DFT results

Task: estimate the r2SCAN+U result for Tl3MoNF5 (P1) (remark: the magnetic order is undecided).
Answer: maximum local magnetic moment 0.49 Bohr magnetons, μ_0M_s 0.06 T and energy gain of the FM state over the most stable alternative spin configuration 0.0 meV per magnetic atom

Task: estimate the HSE06 result for triclinic Ca2 O10 Si2 Sn1 Ti1 (#2).
Answer: magnetization M 0.00 Bohr magnetons per atom